{"formula": "sulfur replacing molybdenum at a (112)[1-10] symmetrical tilt boundary in C11b MoSi2", "case": "1.22 solute atoms per nm²", "xc": "DFT-r2SCAN", "remark": "not checked against measurements", "segregation energy from the same sort of site in bulk MoSi2 (negative if bound) at the most stable site [eV]": -2.14}